Calculated properties

FeTeO3F (space group P21/c) by hybrid DFT (HSE06) (remark: not the ground state) → calculated Eg 3.4 eV
scandium aluminate perovskite, bromine substituting for oxygen (site 1 of 2), on 1 of 24 sublattice sites by hybrid DFT (HSE06) → unit-cell edge length a 5.195 Å, b-axis length 7.601 Å, unit-cell parameter c 4.952 Å, avg. dopant–NN distance (4 neighbors) 2.432 Å, atomic volume change ΔΩ/Ω0 5.688 %
N2ScY (110) (space group I4_1/amd, no. 141), d_slab = 6.6 Å by DFT (r2SCAN) → VBM depth below vacuum 3.2 eV
D022 NbPd3 (space group I4/mmm), Pt substituting for Pd (site 1 of 2), 1 in 27 by r2SCAN+D3(BJ)-ATM → energy of substitution -0.4 eV